First-principles data

tetragonal Na2CaSiO4 [I-42m] | SevenNet-0 (machine-learned potential) | elastic stiffness c11 138.2 GPa | elastic stiffness c12 -4.81 GPa | elastic stiffness c13 42.83 GPa | elastic stiffness c33 154.6 GPa | elastic stiffness c44 6.91 GPa
monoclinic GeSiO4 [C2], -1.5% uniaxial strain along [001] | PBE+D3(BJ) | calculated band gap 4.08 eV